Computed values

* SiH3OC(CH3)(CHC(CH3)(O))* → SiH2OC(CH3)(CHC(CH3)(O))* + H* on Ir(111): harmonic transition-state theory on rev-vdW-DF2 (remark: this method missed its lab check on barriers; a pose with a barely broken bond is lower; the barrier may be far too high, as the path may not begin at the reactant's lowest pose; it probably has a faster way to split; no saddle was found on the path; further bonds break past the saddle) log10 of the backward rate constant in s⁻¹ (300 °C, per site at unit coverages) -6.8